DFT results

We ran PBE on monoclinic Lu$_{4}$O$_{5}$S (space group P2/m) and found that its D$_{calc}$ is 8.93 g cm⁻³, its formation energy with respect to competing phases is 79 meV per atom and its cohesion energy is 6.77 eV atom⁻¹.